According to PBE0-D3(BJ)//ωB97X-D3(BJ), non-resonant production of the fragment ion pair Ga⁻ + AsH$_3$⁺ by electron impact on gaseous Ga(AsH$_3$) (remark: not checked against measurements; an atom's spin-orbit lowering may be too small) has a 0 K thermochemical threshold energy of 9.62 eV.
According to TASK, Si dangling bond back-bonded to two Si and one O near the interface of the Al$_2$O$_3$/SiO$_2$/Si(001) stack (interface 1 (SiO$_2$ on the upper Si(001) face), 0.6 Å into the Si) (remark: one site in one model; shallow levels aren't counted) has a preferred charge state for a Fermi level at the Si valence-band edge of 0.00 e and a q at E$_F$ = E$_{CBM}$ of Si of -1 e.
At the ωB97X-D3(BJ) level, gaseous Ge(OEt)4 (name: tetraethoxygermane) shows a zero-point vibrational energy (ZPVE) of 7.769 eV.
According to harmonic transition-state theory on optB88-vdW//rev-vdW-DF2, the reaction Me-amd* → CH3NC(CH2)NCH3* + H* on Si-terminated MnP-type RhSi(011) (axes b < a < c) (Me-amd: N,N'-dimethylacetamidinate) (remark: the same calculation in rev-vdW-DF2 missed its lab check on barriers) has a lg(k$_{fwd}$/s⁻¹) at 200 °C of 1.4, a lg(k$_{fwd}$/s⁻¹) at 300 °C of 3.4, a lg(k$_{fwd}$/s⁻¹) at 400 °C of 4.7 and a log10 of the reverse reaction rate per site in s⁻¹ at unit coverages and 300 °C of 8.2.
At the LAK on r2SCAN geometries level, an O atom (bonded to 4 In at 2.11 to 2.36 Å) in amorphous mixed oxide of indium, gallium and zinc in the atomic proportions 3:1:1 (defect-free quenched configuration #1) (remark: such values missed their lab check; a learned potential made the glass) shows a ¹⁷O quadrupolar coupling constant C_Q of 2.65 MHz.
According to r2SCAN-D4//ωB97X-D3(BJ), gaseous GaMe2(tBu) (name: (tert-butyl)dimethylgallium) (remark: not checked against measurements) has an IE_ad of 7.24 eV.
At the transition-state theory on rev-vdW-DF2//r2SCAN+rVV10 level, the reaction O-AlEt2* + H2O → O-AlEt(OH)* + C2H6 (co-reactant's ligand exchange; following O-H* + AlEt3 → O-AlEt2* + C2H6; the grafted Al is bonded to one O and one OH of the surface) on α-cristobalite SiO2(101) with 4.9 single silanols per nm² (1.63 nm² cell) (remark: r2SCAN+rVV10 missed its lab check on barriers) shows a log10 k (s⁻¹) for barrier crossing from the adsorbed state, 400 °C of 8.3.
At the rev-vdW-DF2 level, Ru(CH3CH)Cp(CO)2 adsorbed on Ru(0001) (remark: this method missed its lab check; some starts fell apart, so it may be short-lived) shows a ΔE$_f$ [Ru(s), CH$_4$(g), H$_2$O(g), H$_2$(g) reference] of 8.31 eV.
According to scalar-relativistic LDA, an isolated pair of neutral Nb and Lu atoms (lowest electronic state found, head-on collision, by centre-of-mass energy) (remark: not checked against measurements) has a minimum internuclear distance at a collision energy of 1000 eV of 0.695 Å and a minimum internuclear distance at a collision energy of 3000 eV of 0.515 Å.
According to DFT-PBEsol, the band of the symmetric C-H stretch of CH3 bonded to Si (9 modes per cell) on Si(111), with one CH3 on each top Si atom (1.2 nm² cell) (remark: not checked against measurements) has an IR intensity per cell from the dynamic dipole normal to the surface of 25 km/mol.
At the detailed balance with unit sticking on rev-vdW-DF2 level, atomic Cl adsorbed on Si-terminated hexagonal MoSi2(10-11) (remark: this method missed its lab check on binding energies) shows a log10 of the rate constant for desorption in s⁻¹ at 200 °C of -23.3, a log10 of the rate constant for desorption in s⁻¹ at 300 °C of -16.7 and a log10 of the rate constant for desorption in s⁻¹ at 400 °C of -12.1.
At the rev-vdW-DF2 level, hydrogenation of the surface acac ligand to Hacac* by NH$_3$*, leaving NH$_2$*, on Ir(211) (Hacac: acetylacetone (enol), acac: acetylacetonate) (remark: the barrier may be too low, as DFT didn't follow the whole path) shows a TS N···H distance (bond cleavage) of 1.43 Å, an O–H distance in the transition state, forming bond of 1.11 Å, an imaginary frequency of the transition state (magnitude, rigid slab) of 319 cm⁻¹, a Bader charge on the adsorbate in the transition state (net) of -0.30 e and a ZPVE correction to the forward barrier height of -0.11 eV.
At the optB88-vdW//rev-vdW-DF2 level, Ni(111) slab with adsorbed atomic Al (remark: the same calculation in rev-vdW-DF2 missed its lab check) shows a formation energy against Al(s) of -0.73 eV.
According to rev-vdW-DF2, H adatom on Mo(110) already carrying 4.6 CN species/nm² (simulation cell of 1.75 nm² in the surface plane) (remark: this method missed its lab check on clean surfaces) has a formation energy w.r.t. H$_2$ gas of -0.52 eV.
At the r2SCAN + SOC + a Boltzmann size-effect model level, Nb3Be2 (space group P4/mbm) (averaged over orientations, single crystal with fully diffuse surfaces) (remark: not checked against measurements; its bulk resistivity comes from a calculation that missed its lab check) shows a 295 K resistivity of a square nanowire, 5 nm × 5 nm cross-section of 61.8 μΩ-cm, a 295 K resistivity of a square nanowire, 10 nm × 10 nm cross-section of 52.0 μΩ-cm, a 295 K resistivity of a square nanowire, 20 nm × 20 nm cross-section of 47.3 μΩ-cm and a 295 K resistivity of a square nanowire, 50 nm × 50 nm cross-section of 44.7 μΩ-cm.
According to PBEsol + transition-state theory with r2SCAN vibrations, Al3Li (space group Pm-3m) (0.2 at.% excess Li) (remark: the same calculation in r2SCAN missed its lab check on diffusion in compounds; a lower path may exist) has a local Arrhenius slope at 300 °C, as an activation energy, of the net-transport (not tracer) diffusivity of Al of 1.63 eV, a log10 of the mass-transport (non-tracer) diffusion coefficient of Al in cm²/s at 100 °C of -23.1, a log10 of the mass-transport (non-tracer) diffusion coefficient of Al in cm²/s at 300 °C of -15.6 and a log10 of the mass-transport (non-tracer) diffusion coefficient of Al in cm²/s at 400 °C of -13.5.